platinum gallium silicide (PtGaSi) [F-43m, #216]
functional: PET-MAD-S 1.6 (machine-learned potential)
remark: without LO-TO splitting
highest zone-center phonon frequency: 226 cm-1

intermetallic LiBaGaBi2 [I-4m2, #119]
functional: r2SCAN
computed band gap: 0.00 eV